Task: estimate the BSE on r2SCAN result for Ag2CdSiSeS3 (space group Cm).
Answer: linear dichroism at the S 1s absorption edge 0.31 Mb and redshift of the first sulfur K-edge peak from the conduction band onset by the Bethe-Salpeter equation -1.1 eV

Q: What does BSE on r2SCAN give for Al5As3S3 (space group Pmm2)?
A: The linear dichroism at the S 1s absorption edge is 0.21 Mb and the redshift of the first sulfur K-edge peak from the conduction band onset by the Bethe-Salpeter equation is -0.4 eV.

Q: What does BSE on r2SCAN give for KAg2SbS4 (space group I-42m)?
A: The linear dichroism at the S 1s absorption edge is 0.07 Mb and the redshift of the first sulfur K-edge peak from the conduction band onset by the Bethe-Salpeter equation is 1.0 eV.

Task: estimate the BSE on r2SCAN result for Tl3NbS4 (space group I-43m).
Answer: linear dichroism at the S 1s absorption edge 0.00 Mb and redshift of the first sulfur K-edge peak from the conduction band onset by the Bethe-Salpeter equation 0.9 eV

Task: estimate the BSE on r2SCAN result for BiSbTe2S (space group R3m).
Answer: linear dichroism at the S 1s absorption edge 0.11 Mb and redshift of the first sulfur K-edge peak from the conduction band onset by the Bethe-Salpeter equation -1.8 eV

Task: estimate the BSE on r2SCAN result for Cu2MgSiSe2S2 (space group C2).
Answer: linear dichroism at the S 1s absorption edge 0.23 Mb and redshift of the first sulfur K-edge peak from the conduction band onset by the Bethe-Salpeter equation -3.1 eV

Task: estimate the BSE on r2SCAN result for HgZn2S3 (space group Fdd2).
Answer: linear dichroism at the S 1s absorption edge 0.20 Mb and redshift of the first sulfur K-edge peak from the conduction band onset by the Bethe-Salpeter equation -2.3 eV

Q: What does BSE on r2SCAN give for GeSeS (space group I2_12_12_1)?
A: The linear dichroism at the S 1s absorption edge is 0.21 Mb and the redshift of the first sulfur K-edge peak from the conduction band onset by the Bethe-Salpeter equation is 0.9 eV.

Task: estimate the BSE on r2SCAN result for TlPbCuAs2S5 (space group P-1).
Answer: linear dichroism at the S 1s absorption edge 0.54 Mb and redshift of the first sulfur K-edge peak from the conduction band onset by the Bethe-Salpeter equation 0.5 eV

Q: What does BSE on r2SCAN give for Bi4GeS7 (space group P-3m1)?
A: The linear dichroism at the S 1s absorption edge is 0.19 Mb and the redshift of the first sulfur K-edge peak from the conduction band onset by the Bethe-Salpeter equation is -0.8 eV.

Q: What does BSE on r2SCAN give for Ag2CdSnSe2S2 (space group C2)?
A: The linear dichroism at the S 1s absorption edge is 0.23 Mb and the redshift of the first sulfur K-edge peak from the conduction band onset by the Bethe-Salpeter equation is -0.4 eV.